Calculations on RuNi5Cu2 [P-6m2] (at 10 GPa) with AM05 yield a computed band gap of 0.00 eV.
With PBEsol, we obtain for Rh4CuAl3 [R-3m] a volume of 13.0 Å³ per atom.
Calculations on K6H2ClF3 [Cm] with HSE06 yield a bulk modulus of 21 GPa.
With r2SCAN, we obtain for MoCu5 intermetallic [P-62m] (remark: doubtful: it includes the strain energy of another functional's geometry) a formation energy of 0.24 eV per atom.